rev-vdW-DF2 run on TlH2N (space group P21/m) finished: volume = 13.8 Å³/atom